Simulation summary

In2ZrNb2S6 (R32, No. 155) / DFT-HSE06 / maximum absolute site-projected moment within Nb spheres: 0.21 μB / maximum absolute site-projected moment within Zr spheres: 0.14 μB
Rb4Ni3F10 (I4/mmm, No. 139) / DFT-HSE06 / maximum absolute site-projected moment within Ni spheres: 1.76 μB
BaSrMnWO6 (F-43m) / DFT-HSE06 / maximum absolute site-projected moment within Mn spheres: 4.21 μB
Tl2Mn3O8 (C2/m, No. 12) / DFT-HSE06 / maximum absolute site-projected moment within Mn spheres: 3.30 μB
BaNd2NiO5 (Immm, No. 71) / DFT-HSE06 (remark: 4f moments left out) / maximum absolute site-projected moment within Ni spheres: 1.64 μB
C5H6N2NiO6 (P-1, No. 2) / DFT-HSE06 / maximum absolute site-projected moment within Ni spheres: 1.72 μB
TlUCl6 (C2/m, No. 12) / DFT-HSE06 / maximum absolute site-projected moment within U spheres: 1.06 μB
Ba3Nb2MoO9 (P-3m1, No. 164) / DFT-HSE06 / maximum absolute site-projected moment within Mo spheres: 1.49 μB / maximum absolute site-projected moment within Nb spheres: 0.14 μB